Within rev-vdW-DF2, an ordered monolayer of the thiol C8H18S (R-SH → RS* + H*, R = octyl, H* on a surface anion) on bare rutile TiO2(110) (remark: not checked against measurements; sensitive to the slab's thickness; a small difference, which magnifies errors; at one density or more, not every molecule is bonded to the surface; at one density or more, protons moved, so the layer isn't quite the equation's product) is found to have a reaction energy per added molecule (on going from 3.49 to 5.23 per nm², negative if favourable) of -0.8 eV.
Within r2SCAN+rVV10, polar orthorhombic (Pca21) ZrO2 with Y on 6.25% of the cation sites and compensating vacancies on 1.56% of the O sites ((111) film at +1% biaxial strain, one quasi-random Zr30Y2O63 cell, uniform polarization reversal through the tetragonal structure) is found to have a volume per cation site (at the transition state) of 34.50 Å³ and a calculated band gap (at the transition state) of 4.05 eV.
the dissociation of adsorbed BH<sub>3</sub> into adsorbed BH<sub>2</sub> and H on W(110) was studied in RPBE//rev-vdW-DF2 (remark: not checked against measurements), where its reaction energy (each species adsorbed separately) equals -0.26 eV.
the gas-phase reaction W((CH3)3CN)2(N(CH3)2)2 → WH((CH3)3CN)2(N(CH3)2) + CH3NCH2 was studied in transition-state theory on ωB97M-V//PBE0-D3(BJ) with Lindemann falloff (remark: this method missed its lab check on main-group rates), where its log10 of the rate constant in s⁻¹ (300 °C, in 100 Pa of N2) equals -6.7.
Within r2SCAN+rVV10, the reaction RuCp2 → C10H9Ru* + H* (by C-H scission; RuCp2 = bis(cyclopentadienyl)ruthenium) at a full inhibitor layer of butanal (bound by butanal → C4H7O* + ½ H2; 3.8 per nm²) on clean ruthenium (0001) surface (lateral cell area: 1.57 nm²) (remark: the inhibitors move aside, over an unknown barrier) is found to have a Bader charge of the reacting Ru atom at the transition state of 0.15 e, a Bader charge of the reacting C atom at the transition state of -0.26 e and a Bader charge of the reacting H atom at the transition state of -0.05 e.
Within RPBE-D3//r2SCAN+rVV10, AlMe2(OiPr) adsorbed on β-Si3N4(0001) with 6.0 F and 6.0 NH per nm² (coverage 0.67 per nm², reacted: split into AlC4H10OF (with F from the surface, on F) and CH3 (on Si), 1 Al-C bond opened) (remark: not checked against measurements; counts from the monomer, though the vapour can be largely dimers; other products may be lower) is found to have a reactive adsorption energy from the gas (negative if exothermic) of -1.19 eV.
The etch step (*Ge)3GeH + HF(g) → (*Ge)3GeF + H2(g) (HF replacing H) on Ge(111) with a monolayer of H (one on each outermost Ge atom) (periodic slab with a lateral area of 1.25 nm²) was studied in HSE06-D3(BJ)//r2SCAN+rVV10 with a CCSD(T) cluster correction (remark: r2SCAN+rVV10 missed its lab check on barriers), where its activation barrier (from the adsorbed state) equals 1.77 eV, its transition-state energy (relative to the separated reactants) equals 1.68 eV and its reverse barrier (from the adsorbed products) equals 1.98 eV.
the surface reaction CH<sub>3</sub>C(ads) → CH<sub>3</sub>(ads) + C(ads) on Si-terminated PtSi(011) (lattice constants b < a < c) was studied in optB88-vdW//rev-vdW-DF2 (remark: the same calculation in rev-vdW-DF2 missed its lab check; the surface itself rearranges), where its activation barrier from the adsorbed reactant equals 2.81 eV.
clean alpha-phase Al<sub>2</sub>O<sub>3</sub>(0001) substrate after SiBr<sub>4</sub> adsorption (coverage 0.73 per nm², reacted: split into SiBr3 (on Al and O) and Br (on Al), 1 Br-Si bond opened) was studied in HSE06-D3//r2SCAN+rVV10 (remark: not checked against measurements; other products may be lower), where its reactive adsorption energy from the gas (negative if exothermic) equals -3.97 eV.
Within r2SCAN+rVV10, the etch step (*O)3SiF + HBr(g) → (*O)2SiBrF + *OH (HBr breaking the Si-O back bond) on amorphous SiO2 with 4.1 OH per nm² (at the Si that starts bonded to F at 1.56, O at 1.61, O at 1.62 and O at 1.63 Å, whose 1.63 Å bond breaks, 1.45 nm² cell) (remark: one patch of a glass that a learned potential made; one site of one small amorphous model; the surface is metastable, as it has a lower form) is found to have a zero-point correction to the activation barrier (from the adsorbed state) of 0.08 eV, a zero-point correction to the transition-state energy (relative to the separated reactants) of 0.11 eV, a zero-point correction to the adsorption energy before reaction of 0.03 eV and a zero-point correction to the reaction energy (from the separated reactants to the product) of 0.12 eV.
Within HSE06-D3(BJ)//r2SCAN+rVV10, a neutral Sb atom on Si's site in clean Si(001)-2×1 at an in-plane strain of −1.5% (2.29 nm² slab cell) (remark: r2SCAN+rVV10 missed its lab check; its electronic state is in doubt; may include the trapping of the dopant's carrier) is found to have a segregation energy from the ninth atomic layer to the sixth atomic layer (negative if favourable) of -0.14 eV.
Within ωB97M-V/SMD//B3LYP-D4, the aqueous oxidation of the Si-H bond of Si(SiH3)(PH2)(OH)-H (a cluster model of silicon with phosphorus) by H2O2 (3 further explicit waters, etchant at 1 mol/L, multistep oxidation) (remark: this method missed its lab check; the change with temperature is unreliable) is found to have a Gibbs energy barrier at 80 °C (largest rise from the reactants or any minimum reached first) of 131.8 kJ/mol and a log10 of the Eyring rate per bond in s⁻¹ (80 °C, 1 mol/L of etchant) of -6.6.
The etch step *NbCl3 + *Cl → NbCl4(g) (the Nb is an adatom, and takes Cl from the terrace) on Nb(110) with 0.8 Cl/nm² on the terrace (lateral cell area of 1.23 nm²) was studied in r2SCAN+rVV10 (remark: not checked against measurements), where its reaction energy (to the adsorbed products, before desorption) equals 0.38 eV and its reaction energy (to the adsorbed product in its lowest form found) equals 0.19 eV.
Within r2SCAN-D4/SMD//B3LYP-D4, W–O bond cleavage in WO<sub>2</sub>(OH)-OWO<sub>2</sub>OH (a cluster model of WO<sub>3</sub>) by HBr in aqueous solution (pathway with the new ligand coordinating to the metal first, 3 additional explicit waters, preformed etchant complex at 1 mol/L) (remark: this method missed its lab check; the change with temperature is unreliable; the metal has fewer neighbors than in many solids, so may react far more easily than its film; the metal may hold too few waters; ωB97M-V's barriers on metals are below measured ones; forms with a further bridge, which can be much lower, were left out) is found to have a log10 of the Eyring rate per bond in s⁻¹ (80 °C, 1 mol/L of preassociated etchant) of 4.8.
Within B2GP-PLYP-D3(BJ)//ωB97X-D3(BJ), the InCl<sub>2</sub>⁺ + Br + 2e⁻ channel in electron ionization of gaseous InCl<sub>2</sub>Br (remark: not checked against measurements) is found to have a thermochemical threshold energy at 0 K of 11.28 eV.
Within DFT (r2SCAN), slip by 1/2[1-10] on (111) in Si (No. 227) (on the shuffle plane, slip plane compressed equibiaxially by 2%) is found to have a slip vector length of 3.773 Å.